DFT results

| Crystal | Method | Remark | Result |
|---|---|---|---|
| single In adatom at a close-packed step of fcc Co(100) | transition-state theory on r²SCAN+rVV10 with RPBE's prefactor | this method missed its lab check on barriers; the program warned about an electronic state; the prefactor is assumed, and may be tenfold off | rate per path of descending the step by exchange (25 °C) 0.22 s⁻¹; rate per path of descending the step by exchange (100 °C) 87 s⁻¹; rate per path of descending the step by exchange (250 °C) 80000 s⁻¹; rate per path of descending the step by exchange (400 °C) 3.5e+06 s⁻¹ |
| single Cr adatom at a close-packed step of Au(100) | transition-state theory on PBEsol with r²SCAN+rVV10's prefactor | the same calculation in r2SCAN+rVV10 missed its lab check on barriers; the prefactor is assumed, and may be tenfold off | rate per path of descending the step by exchange (25 °C) 2.3e+06 s⁻¹; rate per path of descending the step by exchange (100 °C) 4.2e+07 s⁻¹; rate per path of descending the step by exchange (250 °C) 1.1e+09 s⁻¹; rate per path of descending the step by exchange (400 °C) 7e+09 s⁻¹ |
| single Cu atom adsorbed at an A-type, square-microfaceted step of Ti(0001) | transition-state theory on PBEsol | the same calculation in r2SCAN+rVV10 missed its lab check on barriers; the prefactor is assumed, and may be tenfold off | rate per path of descending the step by exchange (25 °C) 2.3e+07 s⁻¹; rate per path of descending the step by exchange (100 °C) 2.3e+08 s⁻¹; rate per path of descending the step by exchange (250 °C) 3.2e+09 s⁻¹; rate per path of descending the step by exchange (400 °C) 1.4e+10 s⁻¹ |
| isolated Cr atom adsorbed at the B-type ledge of Pd(111) (triangular microfacet geometry) | transition-state theory on PBEsol | the same calculation in r2SCAN+rVV10 missed its lab check on barriers; the adatom is metastable, as it's lower once it enters or rearranges the surface; the prefactor is assumed, and may be tenfold off | rate per path of descending the step by exchange (25 °C) 1.1e+10 s⁻¹; rate per path of descending the step by exchange (100 °C) 3.2e+10 s⁻¹; rate per path of descending the step by exchange (250 °C) 1.1e+11 s⁻¹ |
| isolated Au atom adsorbed at the B-type ledge of Zr(0001) (triangular microfacet geometry) | transition-state theory on RPBE with PBEsol's prefactor | the same calculation in r2SCAN+rVV10 missed its lab check on barriers; the program warned about an electronic state; the slab's magnetism may be an artefact; the prefactor is assumed, and may be tenfold off | rate per path of descending the step by exchange (25 °C) 11000 s⁻¹; rate per path of descending the step by exchange (100 °C) 450000 s⁻¹; rate per path of descending the step by exchange (250 °C) 3.2e+07 s⁻¹; rate per path of descending the step by exchange (400 °C) 3.4e+08 s⁻¹ |
| one adsorbed Al atom at a B-type step (triangular microfacet) of Al(111) with an alternating Al–Co step edge | transition-state theory on r²SCAN+rVV10 with PBEsol's prefactor | this method missed its lab check on barriers; the adatom is metastable, as it's lower once it enters or rearranges the surface; the slab's magnetism may be an artefact; the clean slab's structure differs between functionals; the added element's arrangement is assumed; the prefactor is assumed, and may be tenfold off; only a scale, as the barrier is under 3 kT | rate per path of descending the step by exchange (250 °C) 3.1e+11 s⁻¹; rate per path of descending the step by exchange (400 °C) 5.8e+11 s⁻¹ |
| a single Co adatom at a B step (with a triangular microfacet) of Ir(111) | transition-state theory on RPBE with r²SCAN+rVV10's prefactor | the same calculation in r2SCAN+rVV10 missed its lab check on barriers; the prefactor is assumed, and may be tenfold off | rate per path of descending the step by exchange (25 °C) 0.46 s⁻¹; rate per path of descending the step by exchange (100 °C) 160 s⁻¹; rate per path of descending the step by exchange (250 °C) 130000 s⁻¹; rate per path of descending the step by exchange (400 °C) 5.3e+06 s⁻¹ |
| isolated Bi atom adsorbed at the B-type ledge of Ag(111) (triangular microfacet geometry) | transition-state theory on RPBE with r²SCAN+rVV10's prefactor | the same calculation in r2SCAN+rVV10 missed its lab check on barriers; the prefactor is assumed, and may be tenfold off; only a scale, as the barrier is under 3 kT | rate per path of descending the step by exchange (25 °C) 8.8e+11 s⁻¹; rate per path of descending the step by exchange (100 °C) 9.4e+11 s⁻¹; rate per path of descending the step by exchange (250 °C) 1e+12 s⁻¹; rate per path of descending the step by exchange (400 °C) 1.1e+12 s⁻¹ |
| isolated Ta atom adsorbed at the B-type ledge of Re(0001) (triangular microfacet geometry) | transition-state theory on r²SCAN+rVV10 | this method missed its lab check on barriers; the prefactor is assumed, and may be tenfold off | rate per path of descending the step by exchange (25 °C) 0.00022 s⁻¹; rate per path of descending the step by exchange (100 °C) 0.35 s⁻¹; rate per path of descending the step by exchange (250 °C) 1500 s⁻¹; rate per path of descending the step by exchange (400 °C) 160000 s⁻¹ |
| single Co atom adsorbed at an A-type, square-microfaceted step of Rh(111) | transition-state theory on r²SCAN+rVV10 with PBEsol's prefactor | this method missed its lab check on barriers; the slab's magnetism may be an artefact; the prefactor is assumed, and may be tenfold off | rate per path of descending the step by exchange (25 °C) 420000 s⁻¹; rate per path of descending the step by exchange (100 °C) 1e+07 s⁻¹; rate per path of descending the step by exchange (250 °C) 3.8e+08 s⁻¹; rate per path of descending the step by exchange (400 °C) 2.9e+09 s⁻¹ |
| a single Sb adatom at a B step (with a triangular microfacet) of Hf(0001) | transition-state theory on RPBE with PBEsol's prefactor | the same calculation in r2SCAN+rVV10 missed its lab check on barriers; the program warned about an electronic state; the prefactor is assumed, and may be tenfold off; only a scale, as the barrier is under 3 kT | rate per path of descending the step by exchange (400 °C) 9.6e+10 s⁻¹ |
| single Mo adatom at a close-packed step of Nb(110) | transition-state theory on RPBE with PBEsol's prefactor | the same calculation in r2SCAN+rVV10 missed its lab check on barriers; the adatom is metastable, as it's lower once it enters or rearranges the surface; the slab's magnetism may be an artefact; the prefactor is assumed, and may be tenfold off | rate per path of descending the step by exchange (25 °C) 8.7e+07 s⁻¹; rate per path of descending the step by exchange (100 °C) 6.3e+08 s⁻¹; rate per path of descending the step by exchange (250 °C) 6.1e+09 s⁻¹; rate per path of descending the step by exchange (400 °C) 2.1e+10 s⁻¹ |
| single Sb adatom at a close-packed step of Ta(110) | transition-state theory on PBEsol | the same calculation in r2SCAN+rVV10 missed its lab check on barriers; the prefactor is assumed, and may be tenfold off | rate per path of descending the step by exchange (25 °C) 0.00039 s⁻¹; rate per path of descending the step by exchange (100 °C) 0.54 s⁻¹; rate per path of descending the step by exchange (250 °C) 2100 s⁻¹; rate per path of descending the step by exchange (400 °C) 200000 s⁻¹ |
| a single Ni adatom at an A step (with a square microfacet) of Ru(0001) | transition-state theory on r²SCAN+rVV10 with PBEsol's prefactor | this method missed its lab check on barriers; the slab's magnetism may be an artefact; the prefactor is assumed, and may be tenfold off | rate per path of descending the step by exchange (25 °C) 0.52 s⁻¹; rate per path of descending the step by exchange (100 °C) 200 s⁻¹; rate per path of descending the step by exchange (250 °C) 170000 s⁻¹; rate per path of descending the step by exchange (400 °C) 7.3e+06 s⁻¹ |